First-principles data

InGaZnO4 in the amorphous phase, O atom (bonded to 1 In, 1 Ga and 1 Zn; 3.80 Å from the defect) at interstitial H (charge +1; as a hydroxyl; nearest metals In at 2.6 Å, Ga at 2.7 Å, Zn at 2.7 Å, Zn at 2.8 Å and Ga at 3.0 Å)
functional: DFT-r2SCAN
remark: such values missed their lab check; a learned potential made the glass
quadrupole coupling C_Q of ¹⁷O: 4.66 MHz
field-gradient asymmetry η: 0.62

amorphous indium zinc oxide with an atomic In:Zn ratio of 1:3, O atom (bonded to 1 In and 3 Zn; 3.17 Å from the defect) at interstitial H (charge -1; as a hydroxyl; nearest metals In at 2.3 Å, Zn at 2.4 Å, Zn at 2.6 Å, In at 2.7 Å and Zn at 2.7 Å)
functional: DFT-r2SCAN
remark: such values missed their lab check; a learned potential made the glass; it may ionize in a larger cell; metals trap two of the electrons, and in HSE06 such forms are almost never as stable as charge +1
quadrupole coupling C_Q of ¹⁷O: 1.49 MHz
field-gradient asymmetry η: 0.56

Si(001)-(2×1) with spectator H adatoms and a single Ge atom buried directly below the reaction site, reaction Cl* + H* → HCl(g) (recombinative desorption) at the two atoms of one dimer (Si-Cl and Si-H), periodic surface cell, 2.36 nm²
functional: rev-vdW-DF2//r²SCAN+rVV10
remark: r2SCAN+rVV10 missed its lab check on barriers; no saddle was found
activation barrier: 2.80 eV

the reaction (CH3)2NNH2* + O* → CH3N(CH2)NH2* + OH* on Ru(0001)
functional: RPBE//rev-vdW-DF2
activation barrier from the separately adsorbed reactants: 1.53 eV

amorphous In-Ga-Zn-O (In:Ga:Zn = 3:1:1), O atom (bonded to 1 In and 3 Zn; 2.92 Å from the defect) at an O vacancy holding two H (charge 0; as two H on metals; the missing O was bonded to 3 In; nearest metals In at 2.0 Å, In at 2.2 Å, In at 2.5 Å, Zn at 2.6 Å and In at 3.6 Å)
functional: HSE06 on r²SCAN geometries
remark: such values missed their lab check; a learned potential made the glass
quadrupole coupling C_Q of ¹⁷O: 3.96 MHz

Cl⁻ production by DEA to gas-phase TiH2Cl2 with TiH2Cl as the neutral fragment
functional: ωB97M-V//ωB97X-D3(BJ)
remark: not checked against measurements
thermochemical threshold energy at 0 K: 0.63 eV

α-cristobalite SiO2(101) with 4.9 NH2 per nm², reaction N-H* + InMe3 → N-InMe2* + CH4 (first ligand exchange), 1.63 nm² cell
functional: r²SCAN+rVV10
remark: this method missed its lab check on barriers; the surface is metastable, as it has a lower form
activation barrier (from the adsorbed state): 1.26 eV
transition-state energy (relative to the separated reactants): 0.12 eV
reverse barrier (from the adsorbed products): 1.58 eV

the aqueous cleavage of the Zr-O bond of Zr(OH)3-OSi(OH)3 (a cluster model of a silicate of Zr) by H3PO4, 3 further explicit waters, etchant at 1 mol/L, a path on which the metal first binds the new group
functional: PBE0-D3(BJ)/SMD//B3LYP-D4
remark: this method missed its lab check; the metal has fewer neighbors than in many solids, so may react far more easily than its film; the metal may hold too few waters; ωB97M-V's barriers on metals are below measured ones; forms with a further bridge, which can be much lower, were left out
Gibbs energy barrier at 25 °C (largest rise from the reactants or any minimum reached first): 48.9 kJ/mol
log10 of the Eyring rate per bond in s⁻¹ (25 °C, 1 mol/L of etchant): 4.2

SiCl2(ads) → SiCl(ads) + Cl(ads) on the Mo(111) surface
functional: harmonic transition-state theory on r²SCAN+rVV10//rev-vdW-DF2
remark: the same calculation in rev-vdW-DF2 missed its lab check on barriers; further bonds break past the saddle
log10 of the forward rate constant in s⁻¹ (200 °C): 11.7
log10 of the forward rate constant in s⁻¹ (300 °C): 11.9
log10 of the forward rate constant in s⁻¹ (400 °C): 12.0
log10 of the backward rate constant in s⁻¹ (300 °C, per site at unit coverages): -1.9
log10 of the reaction probability per collision from the gas (300 °C): 0.0

gas-phase ion-pair formation e⁻ + GeMe2(CF3) → GeMe2⁺ + CF3⁻ + e⁻
functional: B2GP-PLYP-D3(BJ)//ωB97X-D3(BJ)
remark: not checked against measurements
thermochemical threshold energy at 0 K: 8.26 eV

bare, unpassivated (001) surface of the C54 polymorph of TiSi2, C atom (in C4H10Ga; bonded to 2 H, C and Ga, and to Ti of the surface) of reacted GaEt3 (split into C4H10Ga (on Si and Ti) and C2H5 (on Si and Ti)), adsorbed at a surface density of 0.64 × 10¹⁴ per cm²
functional: RPBE ΔSCF on r²SCAN+rVV10 geometries
remark: not checked against measurements; the thin slab distorts; the surface is metastable, as it has a lower form; other products may be lower
core-level C 1s binding-energy shift (relative to C bonded to 2 H, C and Ga in gaseous GaEt3, after adding the adsorbate-free surface's work function): -1.20 eV

isolated Sr⁰–Ru⁰ atom pair, lowest-energy spin-unrestricted solution found
functional: scalar-relativistic r²SCAN
net number of unpaired spins (0.3 Å apart): 0.00
net number of unpaired spins (0.35 Å apart): 2
net number of unpaired spins (0.7 Å apart): 0.00
net number of unpaired spins (0.8 Å apart): 0.00
net number of unpaired spins (0.9 Å apart): 0.00
net number of unpaired spins (1 Å apart): 0.00